DFT results

Task: estimate the DFT (PBEsol) result for intermetallic Ta₁₀NiIr [P1̄, No. 2].
Answer: heat of formation -0.16 eV/atom

Task: estimate the DFT (PBEsol) result for Sc₃In₂N₅ (scandium indium nitride) [I4/mmm, No. 139].
Answer: compression modulus 197 GPa

Task: estimate the DFT (LDA) result for intermetallic Pt₅Cu [P6̄2m, No. 189].
Answer: electronic DOS in a window of about ±0.2 eV centered on the Fermi energy 1.585 states/eV per atom

Task: estimate the hybrid DFT (HSE06) result for LaGaSe₂ (lanthanum gallium selenide) [Pmn2₁, No. 31].
Answer: calculated energy gap 2.19 eV

Task: estimate the DFT (PBEsol) result for LuInSe₂ (lutetium indium selenide) [R3m, No. 160].
Answer: average volume per atom 26.3 A^3/atom

Q: What does hybrid DFT (HSE06) give for BaSrAlTaO₆ [F4̄3m, No. 216]?
A: The calculated energy gap is 5.18 eV.

Q: What does DFT (r2SCAN) give for BaCaIn₂Al₂Te₈ [P422, No. 89] (-3% biaxial strain in the (001) plane, other dimensions held)?
A: The average nearest-neighbor distance ⟨dNN⟩ is 2.779 Å, the shortest center-to-vertex distance in the In coordination polyhedron is 2.796 Å and the maximum distance from In to its first-shell neighbors is 2.796 Å.

Task: estimate the DFT (PBEsol) result for La₂NiCuGe₂ (lanthanum nickel copper germanide) [P6̄m2, No. 187].
Answer: average volume per atom 21.0 A^3/atom

Q: What does WC give for intermetallic VRuFe₄ [F4̄3m, No. 216] (on the lattice of TaRuFe4) (remark: doubtful)?
A: The electronic DOS in a window of about ±0.2 eV centered on the Fermi energy is 1.446 states/eV per atom, the spin polarisation in the vicinity of the Fermi level is -25.01 % and the maximum site-projected spin moment is 2.190 Bohr magnetons.

Q: What does DFT (r2SCAN) give for MgZn7O8 [P3m1] (+3% biaxial strain in the (0001) plane)?
A: The length of lattice vector a is 6.672 Å, the c-axis length is 5.024 Å, the crystallographic density Dx is 5.230 g/cc, the average nearest-neighbor distance ⟨dNN⟩ is 1.992 Å, the shortest center-to-vertex distance in the O coordination polyhedron is 1.988 Å and the maximum distance from O to its first-shell neighbors is 2.002 Å.

Q: What does DFT (PBEsol) give for Al5N2As3 [I-4m2]?
A: The vt (polycrystal) is 3.806 km/s and the θD^el is 493.4 K.

Task: estimate the PET-OMAD-S (machine-learned potential) result for SrMg₂O₃ (strontium magnesium oxide) [Immm, No. 71] (remark: without LO-TO splitting).
Answer: maximum zone-center phonon frequency (no LO-TO splitting) 561 cm-1

Q: What does GFN1-xTB (tight binding) give for SnSi₃ (tin silicide) [P3m1, No. 156]?
A: The average volume per atom is 24.1 A^3/atom.

Q: What does PBEsol+SOC give for WRu [Pm-3m] (on the lattice of TiRu) (remark: doubtful)?
A: The net magnetic moment μ is 0.28 μB per atom.

Task: estimate the PET-OMat-S (machine-learned potential) result for SrCa₂Ga₂As₄ (strontium calcium gallium arsenide) [C2/m, No. 12].
Answer: compression modulus 33 GPa

Q: What does r2SCANh give for LiSnN (lithium tin nitride) [P6₃mc, No. 186]?
A: The calculated min. direct gap is 2.531 eV.

Q: What does LMBJ give for CaZn₃O₄ (calcium zinc oxide) [R3̄m, No. 166]?
A: The electron effective mass is 0.38 m₀.

Q: What does DFT (r2SCAN) give for CdHgSTe [Pmm2, No. 25] (+1.6% biaxial strain in the (001) plane) (remark: without LO-TO splitting)?
A: The maximum zone-center phonon frequency (no LO-TO splitting) is 257 cm-1.

Task: estimate the r2SCAN+SOC result for intermetallic TaWMo₄ [Cmmm, No. 65].
Answer: heat of formation -0.10 eV/atom

Task: estimate the hybrid DFT (HSE06) result for In₄Sb₃As [P3m1, No. 156] (remark: doubtful: it includes the strain energy of another functional's geometry).
Answer: heat of formation -0.23 eV/atom

Q: What does DFT (PBEsol) give for Zn₄SSe₂Te [Amm2, No. 38]?
A: The lowest Γ-point phonon frequency excluding acoustic modes (imaginary reported as negative) is 43.99 cm-1.

Task: estimate the rVV10 result for BSH [P21/m] (remark: without LO-TO splitting).
Answer: maximum zone-center phonon frequency (no LO-TO splitting) 2607 cm-1

Task: estimate the r2SCAN+D3(BJ) result for In₃GaSb₄Se₄ [Cm, No. 8].
Answer: directional harmonic mean hole mass ⟨1/mh*⟩⁻¹ 0.681 m₀, highest Γ-point phonon frequency of the simulation cell 239.0 cm-1 and mixing energy relative to InSbSe and GaSbSe in the Pm structure 5.772 meV per atom

Q: What does hybrid DFT (HSE06) give for LaIr₂Zn₂B (lanthanum iridium zinc boride) [P4/mmm, No. 123]?
A: The average volume per atom is 16.5 A^3/atom.

Task: estimate the r2SCAN+D3(BJ) result for Tl2Ga2STe3 [P3m1].
Answer: heat of formation -0.29 eV/atom

Task: estimate the hybrid DFT (HSE06) result for Y₆SnSiC₂ [Fm3̄m, No. 225].
Answer: calculated energy gap 0.00 eV

Q: What does PET-OMat-S (machine-learned potential) give for intermetallic ScNbRh₄ [F4̄3m, No. 216]?
A: The average volume per atom is 16.1 A^3/atom.

Task: estimate the B1WC result for InAlGa₂TeSe₃ [Cm, No. 8] (+1.6% biaxial strain in the (100) plane).
Answer: calculated min. direct gap 1.144 eV

Task: estimate the PET-MAD-S 1.6 (machine-learned potential) result for Hf₂TaCN [R3m, No. 160] (remark: without LO-TO splitting).
Answer: maximum zone-center phonon frequency (no LO-TO splitting) 588 cm-1

Task: estimate the hybrid DFT (HSE06) result for ScO₂ (scandium oxide) [C2/m, No. 12] (+1.5% uniaxial strain along [100]).
Answer: maximum distance from O to its first-shell neighbors 2.135 Å and average transverse strain -0.492 %

Task: estimate the PET-OMAD-S+D3(BJ) (machine-learned potential) result for CdHg₂In₃Sb₃S₃ [Cm, No. 8].
Answer: compression modulus 49 GPa

Task: estimate the hybrid DFT (HSE06) result for NaCuC₂ (sodium copper carbide) [P4/mmm, No. 123].
Answer: calculated min. direct gap 2.357 eV